crystal & case & theory & remark & result \\
\hline
amorphous GaZnO_x (Ga/Zn = 5/1) & Ga atom (bonded to 5 O; to 6 O without the defect; 3.89 Å from the defect) at an O vacancy (charge +2; the missing O was bonded to 3 Ga; nearest metals Ga at 1.7 Å, Ga at 2.4 Å, Ga at 2.7 Å, Ga at 2.9 Å and Ga at 3.2 Å) & LAK on r2SCAN geometries & such values missed their lab check; a learned potential made the glass & quadrupole coupling C_Q of ⁷¹Ga -20.0 MHz \\
amorphous InGaO_x (In/Ga = 1/5) & Ga atom (bonded to 5 O; to 4 O without the defect; 2.77 Å from the defect) at interstitial H (charge -1; as a hydroxyl; nearest metals Ga at 2.4 Å, Ga at 2.7 Å, In at 2.7 Å, Ga at 2.8 Å and In at 3.2 Å) & DFT (r2SCAN) & such values missed their lab check; a learned potential made the glass; it may ionize in a larger cell; metals trap two of the electrons, and in HSE06 such forms are almost never as stable as charge +1 & quadrupole coupling C_Q of ⁷¹Ga -21.1 MHz; field-gradient asymmetry η 0.04 \\